[PBEsol, with HSE06's band energies] AlC7NSi7 (R3m, rhombohedral), carriers: electrons: relative contribution of acoustic phonons to the resistivity for conduction electrons, to the nearest 5 per cent = 10 %, electron density-of-states effective mass (HSE06) = 0.30 mₑ